r2SCAN gives Sc2MgMo (Pmmm) a field gradient Vzz (Sc) of 1.14 ×10²¹ V/m², a field gradient's asymmetry (Sc) of 0.37, a quadrupole coupling size (Sc) of 6.08 MHz, a highest NQR line (Sc) of 1.28 MHz, a field gradient Vzz (Mg) of -0.69 ×10²¹ V/m² and a field gradient's asymmetry (Mg) of 0.29.

r2SCAN gives VFeNiRh (Pmmm) a field gradient Vzz (Ni) of 1.77 ×10²¹ V/m², a field gradient's asymmetry (Ni) of 0.76, a quadrupole coupling size (Ni) of 6.92 MHz, a highest NQR line (Ni) of 3.78 MHz, a field gradient Vzz (Rh) of -5.35 ×10²¹ V/m² and a field gradient's asymmetry (Rh) of 0.12.

r2SCAN+rVV10 predicts that K$_2$TlLaI$_6$ (R3) has a field gradient Vzz (Tl) of 3.13 ×10²¹ V/m², a field gradient's asymmetry (Tl) of 0.00, a field gradient Vzz (La) of -0.168 ×10²¹ V/m², a field gradient's asymmetry (La) of 0.00, a quadrupole coupling size (La) of 0.837 MHz and a highest NQR line (La) of 0.179 MHz.

r2SCAN gives Co2CuSnGe (Pmma) a field gradient Vzz (Ge) of 18.6 ×10²¹ V/m², a field gradient's asymmetry (Ge) of 0.65, a quadrupole coupling size (Ge) of 88.1 MHz and a highest NQR line (Ge) of 14.2 MHz.

r2SCAN gives LaYCoCu (Amm2) a field gradient Vzz (La) of -4.85 ×10²¹ V/m², a field gradient's asymmetry (La) of 0.10, a quadrupole coupling size (La) of 24.2 MHz, a highest NQR line (La) of 5.17 MHz, a field gradient Vzz (Y) of 0.48 ×10²¹ V/m² and a field gradient's asymmetry (Y) of 0.88.

r2SCAN gives Ta$_2$VB$_4$ (Immm) a field gradient Vzz (Ta) of -6.84 ×10²¹ V/m², a field gradient's asymmetry (Ta) of 0.50, a quadrupole coupling size (Ta) of 524 MHz, a highest NQR line (Ta) of 109 MHz, a field gradient Vzz (V) of -3.01 ×10²¹ V/m² and a field gradient's asymmetry (V) of 0.62.

r2SCAN gives Ca$_2$RuAgN (P4/mmm) a field gradient Vzz (Ca) of -3.96 ×10²¹ V/m², a field gradient's asymmetry (Ca) of 0.69, a quadrupole coupling size (Ca) of 3.91 MHz, a highest NQR line (Ca) of 0.794 MHz, a field gradient Vzz (Ru) of -22.0 ×10²¹ V/m² and a field gradient's asymmetry (Ru) of 0.00.

r2SCAN gives YPtAuZn (R3m) a field gradient Vzz (Y) of -4.44 ×10²¹ V/m², a field gradient's asymmetry (Y) of 0.00, a field gradient Vzz (Zn) of 7.68 ×10²¹ V/m², a field gradient's asymmetry (Zn) of 0.00, a quadrupole coupling size (Zn) of 22.7 MHz and a highest NQR line (Zn) of 6.80 MHz.

r2SCAN predicts that Sr$_2$PdPtN$_2$ (Pmmm) has a field gradient Vzz (Sr) of -4.02 ×10²¹ V/m², a field gradient's asymmetry (Sr) of 0.55, a quadrupole coupling size (Sr) of 29.6 MHz and a highest NQR line (Sr) of 4.82 MHz.

r2SCAN+rVV10 predicts that C$_{17}$H$_{21}$BrO (P2$_1$) has a field gradient Vzz (O) of -18.5 ×10²¹ V/m², a field gradient's asymmetry (O) of 0.87, a quadrupole coupling size (O) of 11.5 MHz, a highest NQR line (O) of 3.09 MHz, a field gradient Vzz (Br) of 72.5 ×10²¹ V/m² and a field gradient's asymmetry (Br) of 0.09.

r2SCAN predicts that FrTl(SeO$_4$)$_2$ (R$\bar{3}$) has a field gradient Vzz (Fr) of 14.9 ×10²¹ V/m², a field gradient's asymmetry (Fr) of 0.00, a field gradient Vzz (Tl) of -3.52 ×10²¹ V/m², a field gradient's asymmetry (Tl) of 0.00, a field gradient Vzz (Se) of -5.53 ×10²¹ V/m² and a field gradient's asymmetry (Se) of 0.00.

r2SCAN predicts that Sr$_4$Zn$_2$In (R$\bar{3}$m) has a field gradient Vzz (Zn) of -0.40 ×10²¹ V/m², a field gradient's asymmetry (Zn) of 0.00, a quadrupole coupling size (Zn) of 1.17 MHz, a highest NQR line (Zn) of 0.350 MHz, a field gradient Vzz (In) of -0.63 ×10²¹ V/m² and a field gradient's asymmetry (In) of 0.00.

r2SCAN+rVV10 gives LiSrYSe$_3$ (C2/m) a field gradient Vzz (Li) of -0.11 ×10²¹ V/m², a field gradient's asymmetry (Li) of 0.38, a quadrupole coupling size (Li) of 0.107 MHz, a highest NQR line (Li) of 0.055 MHz, a field gradient Vzz (Sr) of 3.05 ×10²¹ V/m² and a field gradient's asymmetry (Sr) of 0.05.

r2SCAN+rVV10 gives Tl$_2$SbF$_5$ (Cmcm) a field gradient Vzz (Sb) of -29.5 ×10²¹ V/m², a field gradient's asymmetry (Sb) of 0.05, a quadrupole coupling size (Sb) of 388 MHz and a highest NQR line (Sb) of 116 MHz.

r2SCAN predicts that Ti$_4$MnIr$_5$ (P4/mmm) has a field gradient Vzz (Mn) of 0.52 ×10²¹ V/m², a field gradient's asymmetry (Mn) of 0.00, a quadrupole coupling size (Mn) of 4.15 MHz and a highest NQR line (Mn) of 1.25 MHz.

r2SCAN+rVV10 predicts that ordered Mg$_{0.2}$Cd$_{0.8}$Se (I$\bar{4}$) has a field gradient Vzz (Mg) of 0.025 ×10²¹ V/m², a field gradient's asymmetry (Mg) of 0.00, a quadrupole coupling size (Mg) of 0.120 MHz, a highest NQR line (Mg) of 0.036 MHz, a field gradient Vzz (Cd) of 0.52 ×10²¹ V/m² and a field gradient's asymmetry (Cd) of 0.91.

r2SCAN gives SrFe$_5$As$_3$ (Cmcm) a field gradient Vzz (Sr) of -2.06 ×10²¹ V/m², a field gradient's asymmetry (Sr) of 0.36, a quadrupole coupling size (Sr) of 15.2 MHz and a highest NQR line (Sr) of 2.50 MHz.

r2SCAN predicts that KCr$_5$Se$_8$ (C2/m) has a field gradient Vzz (K) of 1.55 ×10²¹ V/m², a field gradient's asymmetry (K) of 1, a quadrupole coupling size (K) of 2.26 MHz and a highest NQR line (K) of 1.31 MHz.

r2SCAN+U predicts that K2Na4Fe2O5 (P42/mnm) has a field gradient Vzz (K) of 1.43 ×10²¹ V/m², a field gradient's asymmetry (K) of 0.94, a quadrupole coupling size (K) of 2.08 MHz, a highest NQR line (K) of 1.19 MHz, a field gradient Vzz (Fe) of -8.46 ×10²¹ V/m² and a field gradient's asymmetry (Fe) of 0.82.

r2SCAN+rVV10 gives C$_{13}$H$_{11}$ClO$_3$ (P2$_1$) a field gradient Vzz (Cl) of 34.3 ×10²¹ V/m², a field gradient's asymmetry (Cl) of 0.12, a quadrupole coupling size (Cl) of 67.8 MHz and a highest NQR line (Cl) of 34.0 MHz.

r2SCAN gives Rb$_2$SrThO$_4$ (P2/m) a field gradient Vzz (Sr) of 9.58 ×10²¹ V/m², a field gradient's asymmetry (Sr) of 0.29, a quadrupole coupling size (Sr) of 70.6 MHz, a highest NQR line (Sr) of 11.7 MHz, a field gradient Vzz (Th) of 52.9 ×10²¹ V/m² and a field gradient's asymmetry (Th) of 0.12.

r2SCAN+rVV10 predicts that KAg$_2$Br$_4$ (C2/c) has a field gradient Vzz (K) of -0.82 ×10²¹ V/m², a field gradient's asymmetry (K) of 0.90, a quadrupole coupling size (K) of 1.20 MHz and a highest NQR line (K) of 0.675 MHz.

r2SCAN predicts that SrAu$_2$ZnGe (Imm2) has a field gradient Vzz (Sr) of -2.16 ×10²¹ V/m², a field gradient's asymmetry (Sr) of 0.28, a quadrupole coupling size (Sr) of 15.9 MHz, a highest NQR line (Sr) of 2.64 MHz, a field gradient Vzz (Zn) of 1.34 ×10²¹ V/m² and a field gradient's asymmetry (Zn) of 0.50.

r2SCAN predicts that LuScNi$_4$ (F$\bar{4}$3m) has a field gradient Vzz (Lu) of 0.00 ×10²¹ V/m², a field gradient Vzz (Sc) of 0.00 ×10²¹ V/m², a field gradient Vzz (Ni) of -4.02 ×10²¹ V/m², a field gradient's asymmetry (Ni) of 0.00, a quadrupole coupling size (Ni) of 15.7 MHz and a highest NQR line (Ni) of 7.87 MHz.

r2SCAN predicts that Ba$_2$Au$_4$Zn$_3$Ge (P$\bar{4}$m2) has a field gradient Vzz (Ba) of 1.72 ×10²¹ V/m², a field gradient's asymmetry (Ba) of 0.47, a quadrupole coupling size (Ba) of 9.79 MHz, a highest NQR line (Ba) of 5.07 MHz, a field gradient Vzz (Ge) of -4.54 ×10²¹ V/m² and a field gradient's asymmetry (Ge) of 0.00.

r2SCAN predicts that Mg$_2$RhGe (R3m) has a field gradient Vzz (Rh) of 4.45 ×10²¹ V/m², a field gradient's asymmetry (Rh) of 0.00, a field gradient Vzz (Ge) of 11.5 ×10²¹ V/m², a field gradient's asymmetry (Ge) of 0.00, a quadrupole coupling size (Ge) of 54.4 MHz and a highest NQR line (Ge) of 9.06 MHz.

r2SCAN gives Ca$_2$YAl$_9$ (R$\bar{3}$m) a field gradient Vzz (Ca) of -0.21 ×10²¹ V/m², a field gradient's asymmetry (Ca) of 0.00, a quadrupole coupling size (Ca) of 0.203 MHz, a highest NQR line (Ca) of 0.044 MHz, a field gradient Vzz (Y) of 2.51 ×10²¹ V/m² and a field gradient's asymmetry (Y) of 0.00.

r2SCAN+rVV10 predicts that ordered Sr$_{0.5}$Ca$_{0.5}$MgBi$_2$ (I4mm) has a field gradient Vzz (Sr) of 0.65 ×10²¹ V/m², a field gradient's asymmetry (Sr) of 0.00, a quadrupole coupling size (Sr) of 4.82 MHz, a highest NQR line (Sr) of 0.804 MHz, a field gradient Vzz (Ca) of 0.23 ×10²¹ V/m² and a field gradient's asymmetry (Ca) of 0.00.

r2SCAN+rVV10 predicts that KLaTeSe (R3m) has a field gradient Vzz (K) of -0.69 ×10²¹ V/m², a field gradient's asymmetry (K) of 0.00, a quadrupole coupling size (K) of 1.01 MHz, a highest NQR line (K) of 0.507 MHz, a field gradient Vzz (La) of 3.31 ×10²¹ V/m² and a field gradient's asymmetry (La) of 0.00.

r2SCAN predicts that Mg2Rh2Zn (P4/mbm) has a field gradient Vzz (Mg) of 1.79 ×10²¹ V/m², a field gradient's asymmetry (Mg) of 0.72, a quadrupole coupling size (Mg) of 8.61 MHz, a highest NQR line (Mg) of 2.39 MHz, a field gradient Vzz (Rh) of 6.85 ×10²¹ V/m² and a field gradient's asymmetry (Rh) of 0.44.

r2SCAN+rVV10 gives Ba$_2$Ag$_4$Bi$_3$Sb (P$\bar{4}$m2) a field gradient Vzz (Ba) of 2.21 ×10²¹ V/m², a field gradient's asymmetry (Ba) of 0.12, a quadrupole coupling size (Ba) of 12.6 MHz, a highest NQR line (Ba) of 6.33 MHz, a field gradient Vzz (Sb) of -27.8 ×10²¹ V/m² and a field gradient's asymmetry (Sb) of 0.00.

r2SCAN predicts that Ti$_4$RhIr (P4/mmm) has a field gradient Vzz (Rh) of -1.21 ×10²¹ V/m² and a field gradient's asymmetry (Rh) of 0.00.